Simulation summary

Within DFT-HSE06, the rubidium mercury selenide Rb2Hg3Se4 (Ibam, no. 72) is found to have a calculated band gap E_g of 2.11 eV.
Ba3Ge7S17 (P1, no. 1) (compare: mixture) was studied in DFT-PBEsol, where its band gap calculated with the PBEsol functional equals 1.43 eV.
SrCaPb intermetallic (F-43m, no. 216) was studied in DFT-HSE06, where its calculated smallest valence-to-conduction band separation at the same k-point equals 1.04 eV and its D_calc equals 4.61 g/cm^3.
Within DD-r2SCANH with spin-orbit coupling, BaSb2O6 (P-31m, no. 162) is found to have a DD-r²SCANH direct–fundamental gap difference E_g,dir − E_g of 0.07 eV.
Within DFT-r2SCAN, Fe2B2O5 (P-1, no. 2) is found to have a D_calc of 3.94 g/cm^3 and a cohesive energy E_c of 5.98 eV per atom.
Within DFT-r2SCAN, α-Th is found to have a formation energy per atom of 0.00 eV per atom.
Within DFT-r2SCAN, the actinium iridium germanide AcIr2Ge2 (I4/mmm, no. 139) is found to have a D_calc of 12.72 g/cm^3, a signed distance to the hull of all other phases (positive above) of 10 meV/atom, a cohesive energy E_c of 5.90 eV per atom and a Fermi-level density of states of 0.31 per eV per atom.
Within DFT-r2SCAN, Na4MnOF4 (R3m) is found to have a volume per atom of 12.4 Å³ per atom.
Within DFT-r2SCAN, TiVH4 (R-3m) is found to have a maximum magnetic moment on an individual atom of 1.14 Bohr magnetons, a μ_0M_s of 0.00 T, an absolute value of the spin polarization at E_F of 0.0 % and a ferromagnetic stabilization energy relative to the lowest competing magnetic order of -26 meV per magnetic atom.
Within r2SCAN+rVV10, CoI2 (Pmc21) is found to have a volume per atom of 35.0 Å³ per atom.
Within r2SCANh, LuBi2O4Br (P4/mmm, no. 123) is found to have a calculated band gap E_g of 2.48 eV.
Within r2SCANh, defect chalcopyrite HgGa2S4 is found to have a net spin moment of 0.00 μ_B/atom.
the sodium lithium gallium phosphide NaLi2GaP2 (I-42d, no. 122) was studied in HSEsol, where its calculated smallest valence-to-conduction band separation at the same k-point equals 2.15 eV, its D_calc equals 2.62 g/cm^3 and its signed distance to the hull of all other phases (positive above) equals 78 meV/atom.
the magnesium iron oxide Mg2FeO3 (C2/m, no. 12) was studied in r2SCAN+U, where its formation energy per atom equals -2.50 eV per atom.
Within DFT-PBE, Na3YI6 (R-3) is found to have a shear modulus μ of 5.2 GPa and a Young's modulus of elasticity of 13 GPa.
N2S5O7 (P1, no. 1) was studied in r2SCAN+D4, where its calculated band gap E_g equals 2.39 eV.
the lithium chromium sulfide Li5CrS3 (P4/nmm, no. 129) was studied in DFT-r2SCAN, where its calculated smallest valence-to-conduction band separation at the same k-point equals 1.10 eV.
Within r2SCAN+U, the lithium nickel fluoride Li5Ni2F12 (R3, no. 146) is found to have a formation energy per atom of -2.50 eV per atom.
Within DFT-HSE06, the thallium vanadium oxide Tl3VO4 (P41, no. 76) is found to have a calculated smallest valence-to-conduction band separation at the same k-point of 3.68 eV.
the barium germanide BaGe (Cmcm, no. 63) was studied in DFT-r2SCAN, where its net spin moment equals 0.00 μ_B/atom.
Ag2BaSiSe4 (I-42m, no. 121) was studied in r2SCAN+rVV10, where its formation energy per atom equals -0.92 eV per atom.
Ta3W5Ni4 intermetallic (P4/mmm, no. 123) was studied in DFT-r2SCAN, where its net spin moment equals 0.00 μ_B/atom.
the cesium lanthanum bromide CsLaBr4 (R-3m, no. 166) was studied in HSEsol, where its net spin moment equals 0.00 μ_B/atom.
Within DFT-r2SCAN, the sodium europium titanium oxide NaEuTi2O6 (Cm, no. 8) is found to have a net spin moment of 0.00 μ_B/atom.